cubic indium(III) phosphide (space group F-43m, no. 216), H_i, chemical potentials referenced to the elemental phases
functional: rev-vdW-DF2 with HSE06 band edges
remark: not checked against measurements
E_form (EF at midgap): 0.98 eV
most stable charge state with the Fermi level at midgap: 1 e

magnesia (space group Fm-3m, no. 225), Cr_i, chemical potentials referenced to the elemental phases
functional: HSE06
remark: a lower state may be missing; a hybrid suits this metal reservoir poorly; not checked against measurements
E_form (EF at midgap): 7.94 eV
most stable charge state with the Fermi level at midgap: 2 e
E_form at the VBM (q = +2): 1.40 eV
E_form at the VBM (q = +1): 5.23 eV
E_form at the VBM (q = 0): 10.96 eV

rutile titania, Na_i, chemical potentials referenced to the elemental phases
functional: r2SCAN with HSE06 band edges
remark: a lower state may be missing; not checked against measurements
E_form (EF at midgap): -0.26 eV
most stable charge state with the Fermi level at midgap: 1 e

YAl3N4 (space group Cm), Ta on Y's site, an ordered alloy, with the pure elements as reservoirs
functional: HSE06
remark: a hybrid suits this metal reservoir poorly; not checked against measurements
E_form (EF at midgap): -0.51 eV
most stable charge state with the Fermi level at midgap: 2 e
E_form at the VBM (q = +2): -4.25 eV
E_form at the VBM (q = +1): -1.35 eV
E_form at the VBM (q = 0): 1.80 eV

zinc blende gallium antimonide, Ge_Sb, chemical potentials referenced to the elemental phases
functional: r2SCAN+rVV10 with HSE06 band edges
remark: an unsure finite-size correction; not checked against measurements
E_form (EF at midgap): 0.34 eV
most stable charge state with the Fermi level at midgap: -1 e

α-Al2O3 (space group R-3c), B on Al's site, with the pure elements as reservoirs
functional: rev-vdW-DF2 with HSE06 band edges
remark: not checked against measurements
E_form (EF at midgap): 3.37 eV
most stable charge state with the Fermi level at midgap: 0.00 e

indium gallium zinc oxide (space group R3m, no. 160), Na_i, chemical potentials referenced to the elemental phases
functional: HSE06
remark: a lower state may be missing; not checked against measurements
E_form (EF at midgap): -0.61 eV
most stable charge state with the Fermi level at midgap: 1 e
E_form at the VBM (q = +1): -2.14 eV

hafnon (hafnium orthosilicate), H_O, chemical potentials referenced to the elemental phases
functional: rev-vdW-DF2 with HSE06 band edges
remark: not checked against measurements
E_form (EF at midgap): 4.95 eV
most stable charge state with the Fermi level at midgap: 1 e

ordered Ge0.25Si0.75 (space group P-4m2, no. 115), In_Si, ordered alloy, Wyckoff 2g, site coordination 2 Si + 2 Ge, d_avg = 2.38 Å, all Δμ = 0 vs. the pure elements
functional: HSE06
remark: not checked against measurements
E_form (EF at midgap): 1.19 eV
most stable charge state with the Fermi level at midgap: -1 e
E_form at the VBM (q = 0): 1.49 eV
E_form at the VBM (q = -1): 1.65 eV

A-lanthanum(III) oxide, F_O, Wyckoff 1a site with 6 La + 6 O neighbours, mean distance 2.94 Å, chemical potentials set to the elemental phases
functional: HSE06
remark: a lower state may be missing; not checked against measurements
E_form (EF at midgap): -1.65 eV
most stable charge state with the Fermi level at midgap: 1 e
E_form at the VBM (q = +1): -4.29 eV

α-quartz germanium oxide (space group P3121, no. 152), As_Ge, chemical potentials referenced to the elemental phases
functional: rev-vdW-DF2 with HSE06 band edges
remark: not checked against measurements
E_form (EF at midgap): 1.19 eV
most stable charge state with the Fermi level at midgap: 1 e

cristobalite-like germanium diselenide (space group I-42d, no. 122), Sb_Ge, chemical potentials referenced to the elemental phases
functional: HSE06
remark: not checked against measurements
E_form (EF at midgap): 1.42 eV
most stable charge state with the Fermi level at midgap: -1 e
E_form at the VBM (q = +1): 0.21 eV
E_form at the VBM (q = 0): 1.43 eV
E_form at the VBM (q = -1): 2.65 eV

HfZrO4 (space group Cmmm), Ga on Hf's site, with the pure elements as reservoirs
functional: HSE06
remark: a hybrid suits this metal reservoir poorly; not checked against measurements
E_form (EF at midgap): 6.02 eV
most stable charge state with the Fermi level at midgap: -1 e
E_form at the VBM (q = -1): 8.68 eV
E_form at the VBM (q = -3): 19.12 eV

4H-SiC (space group P63mc), interstitial Mo, with the pure elements as reservoirs
functional: r2SCAN with HSE06 band edges
remark: a lower state may be missing; not checked against measurements
E_form (EF at midgap): 8.31 eV
most stable charge state with the Fermi level at midgap: 1 e

wurtzite AlN (space group P63mc), Li on Al's site, with the pure elements as reservoirs
functional: r2SCAN with HSE06 band edges
remark: not checked against measurements
E_form (EF at midgap): 3.91 eV
most stable charge state with the Fermi level at midgap: -2 e

2H-MoSe2 (space group P63/mmc), Zr on Mo's site, with the pure elements as reservoirs
functional: r2SCAN+rVV10 with HSE06 band edges
remark: not checked against measurements
E_form (EF at midgap): -1.29 eV
most stable charge state with the Fermi level at midgap: -1 e

zinc blende indium(III) arsenide (space group F-43m, no. 216), Sb_In, chemical potentials referenced to the elemental phases
functional: rev-vdW-DF2 with HSE06 band edges
remark: not checked against measurements
E_form (EF at midgap): 1.01 eV
most stable charge state with the Fermi level at midgap: 2 e

m-hafnium dioxide, Na_i, chemical potentials referenced to the elemental phases
functional: HSE06
remark: a lower state may be missing; not checked against measurements
E_form (EF at midgap): 1.34 eV
most stable charge state with the Fermi level at midgap: 1 e
E_form at the VBM (q = +1): -1.50 eV
E_form at the VBM (q = 0): 3.92 eV

greenockite (cadmium(II) sulfide), N_i, chemical potentials referenced to the elemental phases
functional: r2SCAN+rVV10 with HSE06 band edges
remark: a lower state may be missing; not checked against measurements
E_form (EF at midgap): 3.21 eV
most stable charge state with the Fermi level at midgap: 1 e

zinc blende ZnTe, I_Te, chemical potentials referenced to the elemental phases
functional: HSE06
remark: not checked against measurements
E_form (EF at midgap): 0.72 eV
most stable charge state with the Fermi level at midgap: 1 e
E_form at the VBM (q = +1): -0.44 eV
E_form at the VBM (q = -1): 3.94 eV

α-Ga2O3 (space group R-3c), P on O's site, with the pure elements as reservoirs
functional: r2SCAN with HSE06 band edges
remark: an unsure finite-size correction; not checked against measurements
E_form (EF at midgap): 4.94 eV
most stable charge state with the Fermi level at midgap: 5 e

CuAu-ordered GaAlAs2 (space group P-4m2), W on Ga's site, an ordered alloy, with the pure elements as reservoirs
functional: r2SCAN with HSE06 band edges
remark: not checked against measurements
E_form (EF at midgap): 3.51 eV
most stable charge state with the Fermi level at midgap: 1 e

Al7BN8 (space group Cm), Be on B's site, an ordered alloy, with the pure elements as reservoirs
functional: rev-vdW-DF2 with HSE06 band edges
remark: not checked against measurements
E_form (EF at midgap): -0.93 eV
most stable charge state with the Fermi level at midgap: -1 e

wurtzite zinc(II) oxide, Ge_Zn, chemical potentials referenced to the elemental phases
functional: rev-vdW-DF2 with HSE06 band edges
remark: not checked against measurements
E_form (EF at midgap): -1.12 eV
most stable charge state with the Fermi level at midgap: 2 e

tetragonal lead titanium oxide, Ru_Ti, chemical potentials referenced to the elemental phases
functional: HSE06
remark: a hybrid suits this metal reservoir poorly; not checked against measurements
E_form (EF at midgap): 7.29 eV
most stable charge state with the Fermi level at midgap: 0.00 e
E_form at the VBM (q = +1): 6.18 eV
E_form at the VBM (q = 0): 7.29 eV
E_form at the VBM (q = -1): 9.25 eV
E_form at the VBM (q = -2): 11.55 eV

cubic diamond (carbon), Co_C, chemical potentials referenced to the elemental phases
functional: HSE06
remark: a hybrid suits this metal reservoir poorly; not checked against measurements
E_form (EF at midgap): 7.00 eV
most stable charge state with the Fermi level at midgap: 0.00 e
E_form at the VBM (q = +1): 5.09 eV
E_form at the VBM (q = 0): 7.00 eV
E_form at the VBM (q = -1): 10.26 eV
E_form at the VBM (q = -2): 14.77 eV

rhombohedral molybdenum(IV) sulfide, F_i, chemical potentials referenced to the elemental phases
functional: r2SCAN+rVV10 with HSE06 band edges
remark: a lower state may be missing; not checked against measurements
E_form (EF at midgap): -0.63 eV
most stable charge state with the Fermi level at midgap: -1 e

B3 aluminum arsenide, Ni_i, chemical potentials referenced to the elemental phases
functional: rev-vdW-DF2 with HSE06 band edges
remark: a lower state may be missing; not checked against measurements
E_form (EF at midgap): 1.21 eV
most stable charge state with the Fermi level at midgap: 0.00 e

tantalum(V) nitride (space group Cmcm, no. 63), Cl_i, chemical potentials referenced to the elemental phases
functional: r2SCAN with HSE06 band edges
remark: a lower state may be missing; not checked against measurements
E_form (EF at midgap): 1.81 eV
most stable charge state with the Fermi level at midgap: -1 e

zircon-type ZrSiO4, F_O, chemical potentials referenced to the elemental phases
functional: rev-vdW-DF2 with HSE06 band edges
remark: not checked against measurements
E_form (EF at midgap): 0.18 eV
most stable charge state with the Fermi level at midgap: 1 e

cubic Y2O3 (space group Ia-3), Ga on Y's site, on the 8a site with 6 O neighbours at a mean 2.28 Å, with the pure elements as reservoirs
functional: rev-vdW-DF2 with HSE06 band edges
remark: not checked against measurements
E_form (EF at midgap): 5.55 eV
most stable charge state with the Fermi level at midgap: 0.00 e

β-silicon nitride, Gd_Si, chemical potentials referenced to the elemental phases
functional: rev-vdW-DF2 with HSE06 band edges
remark: not converged with the cell's size; the guest's 4f shell is frozen; not checked against measurements
E_form (EF at midgap): 2.48 eV
most stable charge state with the Fermi level at midgap: -1 e